Calculated properties

| crystal | space group | functional | result |
|---|---|---|---|
| monoclinic Ti2AgAl5 | P2 | GGA-PBEsol | density ρ 4.358 g/cm³; avg. NN distance r_NN 2.746 Å; lattice constant a 4.924 Å; lattice parameter b 5.582 Å; lattice parameter c 4.940 Å; lattice angle β of the conventional cell 108.2 deg |
| PbGeSi14 | P-42m | GGA-PBEsol | density ρ 3.312 g/cm³; avg. NN distance r_NN 2.377 Å; lattice constant a 5.524 Å; lattice parameter c 11.06 Å; average Pb-site bond length (4 nearest neighbors) 2.577 Å |
| cubic Sr2TiGeO6 | Fm-3m | GGA-PBEsol | density ρ 5.706 g/cm³; avg. NN distance r_NN 2.068 Å; lattice constant a 7.697 Å; average Ge-site bond length (6 nearest neighbors) 1.899 Å |
| V3CdN | Pm-3m | GGA-PBE | density ρ 7.135 g/cm³; avg. NN distance r_NN 2.177 Å; lattice constant a 4.020 Å; average V-site bond length (2 nearest neighbors) 2.010 Å |